Simulation summary

Compound, Case, Method, Remark, Result
"hydroxylated monoclinic HfO2(-111), with 2.3 terminal OH and 2.3 bridging OH per nm²", "band of the Hf-O stretch of OH bonded to Hf (one mode per cell) at the reacting site before the step O-H* + MoOCl4 → O-MoOCl3* + HCl, 1.3 nm² cell", DFT-PBEsol, "such values missed their lab check in r2SCAN+rVV10; other bonds also changed, which the equation doesn't show; less sure, as it couples to atoms that were held", harmonic wavenumber 513 cm-1
α-cristobalite SiO2(101) with 4.9 single silanols per nm², "band of the antisymmetric C-H stretch of CH3 bonded to N (the higher in wavenumber of 2 such; 5 modes per cell) at the reacting site after the step Mg-O-H* + Hf(NMe2)4 → Mg-O-Hf(NMe2)3* + HNMe2 (earlier: MgCp2 binds at O-H and loses Cp as CpH, then H2O replaces the grafted group's Cp with OH, releasing CpH), 1.6 nm² cell", r2SCAN+rVV10, such values missed their lab check in r2SCAN+rVV10; the product may have lower forms, harmonic wavenumber (intensity-weighted mean) 3061 cm-1; anharmonic wavenumber (Morse estimate) 2931 cm-1; harmonic wavenumber with D in place of H 2266 cm-1
amorphous Al2O3 with a surface OH density of 7.2 nm⁻², "O atom (bonded to H and P; accepting an H bond from O, donating an H bond to O) of intact adsorbed BuPO3H2, surface concentration Γ = 0.45 nm⁻²", HSE06 ΔSCF on r2SCAN+rVV10 geometries, "its lab check passed, but had no case like this; one small patch, and a learned potential made the glass; the surface is metastable, as it has a lower form", "core-level O 1s binding energy (from the vacuum level of the adsorbate-free surface, calibrated to one measured line) 538.42 eV; core-level O 1s binding-energy shift (relative to the substrate's own line) 2.43 eV"
the reaction O3* → O2* + O* on Ru(0001) precovered with 2.9 PF3 per nm², 1.02 nm² cell, RPBE//rev-vdW-DF2, "an adsorbed state may be short-lived; only a state on top of the layer, and a chemisorbed one may have been missed; it may split as it lands; no saddle was found on the path", energy of the proposed path's top above the adsorbed reactant 0.03 eV
single Ge atom adsorbed on Si(111) with a monolayer of F (one atop each top-layer Si atom), -, transition-state theory on PBEsol with r2SCAN+rVV10's prefactor, "the same calculation in r2SCAN+rVV10 missed its lab check on barriers; the adatom is metastable, as it's lower once it enters or rearranges the surface; an idealized termination", rate per path of hopping in the easiest direction (25 °C) 9.4e+08 s⁻¹; rate per path of hopping in the easiest direction (100 °C) 4.2e+09 s⁻¹; rate per path of hopping in the easiest direction (250 °C) 2.4e+10 s⁻¹; rate per path of hopping in the easiest direction (400 °C) 6.1e+10 s⁻¹